DFT results

Task: estimate the r²SCAN result for GaAl4P4As (Imm2, orthorhombic) (remark: doubtful).
Answer: CBM effective mass 0.33 m_0

Task: estimate the GGA-PBEsol result for the (10-11) surface plane of Pd-Au-In compound Pd6AuIn8 (R-3, rhombohedral) (12.5 Å thick).
Answer: E_vac − EF 4.38 eV

Task: estimate the GGA-PBEsol result for the (110) surface plane of rubidium silver nickel fluoride Rb2AgNiF6 (Fm-3m, cubic) (8.9 Å thick).
Answer: E_vac − EF 5.50 eV

Task: estimate the r²SCAN result for In3GaSe4Te4 (P1).
Answer: hole effective mass (harmonic mean over directions) 0.408 m_0

Q: What does PET-MAD-S 1.6 (machine-learned potential) give for the (10-10) surface plane of Mo-Pd compound MoPd3 (R-3m, rhombohedral) (7.9 Å thick)?
A: The surface energy γ is 2.01 J m-2.

Q: What does r²SCAN give for the (001) surface plane of Rh2AsSb (P21/c, monoclinic) (8.7 Å thick)?
A: The calculated VBM–CBM gap is 0.00 eV.

Task: estimate the r²SCAN result for the magnesium scandium oxide Mg3Sc9O2 (P-3m1, trigonal).
Answer: density of electronic states g(E) within roughly 0.4 eV on either side of the Fermi level 0.891 states/eV per atom

Q: What does r²SCAN give for the (100) surface plane of Cd3Se2Te (Imm2, orthorhombic) (13.2 Å thick)?
A: The valence band maximum below the vacuum level is 5.81 eV.